| Crystal | Space group | Case | Theory | Remark | Result |
|---|---|---|---|---|---|
| TiNi2Pt | P4/mmm | +1.5% biaxial strain in the (001) plane | optB88-vdW | doubtful: the average over energy may be far from the value at the Fermi level itself, and can even change the other way | DOS within ~0.2 eV of E_F 0.482 states/eV per atom |
| Ag2CuBi3 | P3m1 | - | OFR2 | - | DOS within ~0.2 eV of E_F 0.353 states/eV per atom |
| ScP | Fm-3m | on the lattice of GaP | GAM | - | DOS within ~0.2 eV of E_F 0.129 states/eV per atom; Hill-averaged shear modulus G_H 70.61 GPa; Young's modulus (Voigt–Reuss–Hill average) 177.7 GPa; elastic stiffness c11 279.7 GPa; elastic stiffness c12 43.71 GPa; elastic stiffness c44 49.41 GPa |
| yuanjiangite (AuSn) | - | - | PBEsol+D3(BJ)+SOC | - | DOS within ~0.2 eV of E_F 0.347 states/eV per atom; mean carrier speed at the Fermi energy 10.73 10⁵ m/s |
| TaPd7 | I4/mmm | - | DFT (r2SCAN) | - | DOS within ~0.2 eV of E_F 0.407 states/eV per atom |
| Ga3NBi2 | P4/mmm | - | SCAN | - | DOS within ~0.2 eV of E_F 0.429 states/eV per atom |
| SmCo3B2 | P6/mmm | - | DFT (PBEsol) | - | DOS within ~0.2 eV of E_F 1.966 states/eV per atom; DOS spin polarization near E_F 72.72 %; largest atomic spin magnetic moment 5.275 μB |
| trigonal barium silicide | - | - | WC | - | DOS within ~0.2 eV of E_F 0.330 states/eV per atom; mean carrier speed at the Fermi energy 5.675 10⁵ m/s |
| TbInS2 | R-3m | - | DFT (PBEsol) | - | DOS within ~0.2 eV of E_F 1.479 states/eV per atom; mean carrier speed at the Fermi energy 0.355 10⁵ m/s; DOS spin polarization near E_F -98.51 %; largest atomic spin magnetic moment 5.758 μB |
| Co2NiAl | Fm-3m | - | vdW-DF-C09 | - | DOS within ~0.2 eV of E_F 1.047 states/eV per atom; mean carrier speed at the Fermi energy 1.972 10⁵ m/s; DOS spin polarization near E_F -57.87 %; largest atomic spin magnetic moment 0.892 μB |
| AgCuCoSn | Pmmm | +4.5% shear strain between [010] and [100] | optB88-vdW | - | DOS within ~0.2 eV of E_F 0.727 states/eV per atom; mean carrier speed at the Fermi energy 3.293 10⁵ m/s; strain energy per atom 7.917 meV atom⁻¹; τ_shear 3.656 GPa |
| Cu3BiSe4 | I-42m | - | MVS | - | DOS within ~0.2 eV of E_F 0.571 states/eV per atom |
| Ti4C3O | R-3m | - | BEEF-vdW | - | DOS within ~0.2 eV of E_F 0.383 states/eV per atom |
| Ir4NiCu | P3m1 | - | SCAN | - | DOS within ~0.2 eV of E_F 1.136 states/eV per atom |
| VTi2C2 | P63/mmc | on the lattice of HfTi2C2 | DFT-LDA | - | DOS within ~0.2 eV of E_F 0.491 states/eV per atom |
| YNiCu | Pmma | -1% biaxial strain in the (100) plane | DFT (PBEsol) | - | DOS within ~0.2 eV of E_F 0.673 states/eV per atom; strain energy per atom 1.221 meV atom⁻¹; half-trace of the in-plane stress tensor (compression negative) -0.892 GPa |